Computed values

| formula | symmetry | system | functional | remark | ionization energy [eV] |
|---|---|---|---|---|---|
| ZrTiO4 | I41md | (110) surface, 9.4 Å film | GGA-PBEsol | - | 7.5 |
| hexagonal CuMgP (11$\bar{2}$0) | P6$_{3}$mc, No. 186 | film 9.9 angstroms in thickness | r2SCAN meta-GGA | doubtful: the cells may differ in a second way, such as a distortion that only some of them made, so their differences needn't come from the stated change | 4.1 |